compound, theory, result
BaTiF₆(101̄0)/monoclinic BiVO₄(010) heterojunction, r2SCAN+rVV10 with HSE06 band edges, E_v(BaTiF₆) - E_v(BiVO₄) -2.93 eV; E_c(BaTiF₆) - E_c(BiVO₄) 0.567 eV
CdF₂(111)/MgGeO₃(111̄) heterojunction, r2SCAN+rVV10 with HSE06 band edges, E_v(CdF₂) - E_v(MgGeO₃) -1.64 eV; E_c(CdF₂) - E_c(MgGeO₃) -1.00 eV
Ba₂ZnN₂(110)/CdSnAs₂(101) heterojunction, r2SCAN+rVV10 with HSE06 band edges, E_v(Ba₂ZnN₂) - E_v(CdSnAs₂) -0.900 eV; E_c(Ba₂ZnN₂) - E_c(CdSnAs₂) 0.0924 eV
AlGa₃N₄(010) [wurtzite (11-20)]/Sb₂Te₃(0001) heterojunction, r2SCAN+rVV10 with HSE06 band edges, E_v(AlGa₃N₄) - E_v(Sb₂Te₃) -1.24 eV; E_c(AlGa₃N₄) - E_c(Sb₂Te₃) 2.29 eV